{"formula": "ordered ZnAl0.5Ga1.5Se2S2", "sg": "P222, no. 16", "xc": "MS1", "ZnGa2Se2S2–ZnAl2Se2S2 mixing energy (P-42m endmembers as reference) [meV per atom]": -11.24}